1. LiMnCO4 (Pnma): PBE+U net magnetic moment 0.0 μB/atom